{"formula": "gas-phase dissociation MnMe(CO)4⁻ → Mn(CO)4⁻ + CH3", "xc": "ωB97M-V//ωB97X-D3(BJ)", "remark": "not checked against measurements; far from the other functionals", "dissociation energy at 0 K [eV]": 2.17}
{"formula": "reaction SOF⁺(g) → SF(g) + O⁺(g)", "xc": "ωB97M-V//ωB97X-D3(BJ)", "remark": "not checked against measurements; unsure, as CCSD(T) disagrees", "dissociation energy at 0 K [eV]": 9.41}
{"formula": "gas-phase dissociation InMe(OSiH3)⁻ → InMe⁻ + SiH3O", "xc": "ωB97M-V//ωB97X-D3(BJ)", "remark": "not checked against measurements", "dissociation energy at 0 K [eV]": 4.66}
{"formula": "gas-phase dissociation IrCp(CO)(NCMe)⁻ (in loosely held pieces) → Ir(CO)(NCMe) + Cp⁻", "case": "NCMe: acetonitrile", "xc": "ωB97M-V//ωB97X-D3(BJ)", "remark": "not checked against measurements", "dissociation energy at 0 K [eV]": 1.78}
{"formula": "fragmentation of gaseous TiCl2(NH2)2⁺ to TiCl(NH2)2⁺ and a neutral Cl atom", "xc": "ωB97M-V//ωB97X-D3(BJ)", "remark": "not checked against measurements", "dissociation energy at 0 K [eV]": 2.23}
{"formula": "gas-phase bond cleavage in ScCl2⁻ yielding ScCl + Cl⁻", "xc": "ωB97M-V//ωB97X-D3(BJ)", "remark": "not checked against measurements; a ground state's spin is unsure; spin-contaminated", "dissociation energy at 0 K [eV]": 2.95}
{"formula": "gas-phase dissociation Pd(allyl)(NH2)⁺ → Pd(allyl) + NH2⁺", "xc": "ωB97M-V//ωB97X-D3(BJ)", "remark": "not checked against measurements; unsure, as CCSD(T) disagrees", "dissociation energy at 0 K [eV]": 6.50}
{"formula": "gas-phase dissociation SiF3(NEtMe)⁺ → SiF3 + NEtMe⁺ (rearranged)", "xc": "ωB97M-V//ωB97X-D3(BJ)", "remark": "not checked against measurements", "dissociation energy at 0 K [eV]": 0.95}
{"formula": "the gas-phase dissociation AlCl2(NEtMe)⁺ → AlCl2⁺ + NEtMe", "xc": "ωB97M-V//ωB97X-D3(BJ)", "remark": "not checked against measurements", "dissociation energy at 0 K [eV]": 3.48}
{"formula": "the gas-phase dissociation CH2SiMe3⁻ → CH3Si(CH2)CH3 + CH3⁻", "case": "parent molecule: trimethylsilylmethyl radical", "xc": "ωB97M-V//ωB97X-D3(BJ)", "remark": "not checked against measurements", "dissociation energy at 0 K [eV]": 3.12}
{"formula": "the gas-phase dissociation InCl2(NHtBu)⁺ → InCl2⁺ + NHtBu", "xc": "ωB97M-V//ωB97X-D3(BJ)", "remark": "not checked against measurements; the ion is at best metastable", "dissociation energy at 0 K [eV]": 2.52}
{"formula": "fragmentation of gaseous RuOF2⁺ to RuOF⁺ and a neutral F atom", "xc": "ωB97M-V//ωB97X-D3(BJ)", "remark": "not checked against measurements; a ground state's spin is unsure", "dissociation energy at 0 K [eV]": 2.39}
{"formula": "the gas-phase dissociation SiCl2(OMe)⁺ → SiCl(OMe) + Cl⁺", "xc": "ωB97M-V//ωB97X-D3(BJ)", "remark": "not checked against measurements", "dissociation energy at 0 K [eV]": 8.40}
{"formula": "gas-phase bond cleavage in InCl2I⁻ yielding InClI + Cl⁻", "xc": "ωB97M-V//ωB97X-D3(BJ)", "remark": "not checked against measurements", "dissociation energy at 0 K [eV]": 2.50}
{"formula": "the gas-phase dissociation RuF2(NH2)⁺ → RuF(NH2) + F⁺", "xc": "ωB97M-V//ωB97X-D3(BJ)", "remark": "not checked against measurements", "dissociation energy at 0 K [eV]": 12.46}
{"formula": "gas-phase dissociation MoCl3(NMe2)⁺ → MoCl2(NMe2) + Cl⁺", "xc": "ωB97M-V//ωB97X-D3(BJ)", "remark": "not checked against measurements", "dissociation energy at 0 K [eV]": 8.73}